First-principles data

According to r2SCAN, a (010)-oriented surface of Ca2V2O7 in P-1 has an IP of 7.4 eV.

At the HSE06 level, BeSiAsP in Cc shows a computed min. direct gap of 1.69 eV, a calculated density of 3.36 g/cm^3 and an energy relative to the most stable decomposition products of 4 meV/atom.

According to r2SCAN, Zr3Re2Ga in P-3m1 has a magnetic moment per atom of 0.0 μ_B/atom.

At the r2SCAN+rVV10 level, the (11-1) surface of AgMg2InSe4 in Cm shows a surface formation energy of 0.5 J/m^2.

At the r2SCAN+rVV10 level, NaNd(CO3)2 in Pmc2_1 (remark: 4f levels left out) shows a computed VBM–CBM gap of 5.4 eV.

At the Boltzmann equation in r2SCAN+rVV10, with I's mass set to 35.5 level, CrSI in Pmmn (temperature: 300, mass of: I, mass: 35.5) shows a mean phonon Γ/ω at 300 K (r2SCAN BTE, atomic mass of one species altered) of 0.68 %, a coherence fraction κ_C/(κ_P + κ_C) at 300 K from r2SCAN BTE calculations with one element's mass modified of 0.39 %, a four-phonon scattering fraction for heat-carrying modes at 300 K from the Boltzmann transport equation with r2SCAN and an altered atomic mass for one element of 10.5 % and a phonon mean free path at 50% cumulative lattice thermal conductivity at 300 K (BTE, r2SCAN, one element's mass changed) of 45.5 nm.

At the r2SCAN level, Ca3Mg2Zn9 in Immm shows a lowest principal value of ρ_e-ph at 300 K from r2SCAN with any correction for spin-orbit interaction of 17.65 μΩ cm.

At the r2SCAN level, Hf2S3 in C2/m shows a G-modulus of 55 GPa and a modulus of elasticity in tension of 138 GPa.

At the r2SCAN level, the (311) surface of Y5Au2 in C2/c shows a surface formation energy of 1.1 J/m^2.

According to r2SCAN+rVV10, Ru5Ir in P-62m has an intermediate-to-maximum principal plasma frequency ratio of 0.87, a solar absorptance of a flat surface of 28 %, a visible light transmission (VLT) at 10 nm film thickness of 6 %, a localised surface plasmon Q factor (−ε_1/ε_2) for 1064 nm light of 0.66, a reflectance (1064 nm) of 71 % and a reflectance difference between polarizations at 1064 nm of 21 points.

At the r2SCAN+rVV10 level, a (10-11)-oriented surface of Ca2Au10Bi3 in R3m (remark: perhaps lowered by a distortion) shows a surface formation energy of 1.0 J/m^2.

According to r2SCAN+rVV10, Sr4Rh in Cmce has an enthalpy of formation of -0.1 eV per atom.

At the PBEsol level, CsTlPb in Cm shows a calculated density of 7.07 g/cm^3, an energy relative to the most stable decomposition products of 16 meV/atom and a DOS at the Fermi level of 0.39 per eV per atom.

At the r2SCAN's bands fitted to HSE06's (with spin-orbit coupling) level, ScIn3S6 in R3 shows a bandgap of the input band structure (HSE06 with SOC) of 2.37 eV.

According to r2SCAN, a (11-22)-oriented surface of WCo3 in P-6m2 has a work function of 4.1 eV.

According to r2SCAN, Ba5Si8O21 in Cc has a G-modulus of 33 GPa and a modulus of elasticity in tension of 84 GPa.